First-principles data

compound	symmetry	case	theory	result	expt.
C4H10Se	P1	-	DFT (LDA)	hole effective mass m_h* harmonically averaged over directions 3.718 mₑ	-
trigonal Ta2HfSiC4	P3m1	-	DFT (LDA)	calculated E_g 0.00 eV	-
hexagonal RuB	P-6m2	-	DFT-r2SCAN	unit cell dimension a 2.857 Å; unit-cell parameter c 2.845 Å; density 9.242 g/cm^3; average nearest-neighbor distance 2.178 Å	a = 2.852, c = 2.855 Å (WC type)
CdScAu	P-62m	-	PET-OMat-S (machine-learned potential)	elastic modulus C44 41.90 GPa; ν_H 0.335; longitudinal sound speed in the polycrystalline material 3.706 km/s; transverse sound velocity v_t of the polycrystalline aggregate 1.847 km/s; Debye temperature (elastic) 225.1 K	-
PbCd4Se2Te3	I-4m2	-	DFT-r2SCAN	E_form -0.55 eV per atom	-
monoclinic Co3PtNi2	P2/m	ε_[010] = +0.75%, uniaxial	DFT-HSE06	calculated E_g 0.00 eV	-
half-Heusler YNiBi	F-43m	+2% biaxial strain in the (001) plane, other dimensions held	DFT-PBEsol	strain energy per atom 11.31 meV/atom; average in-plane stress (tensile positive) 4.064 GPa	-
hexagonal Y3NiIn5	P-62m	-	DFT-PBEsol	incompressibility 77 GPa	-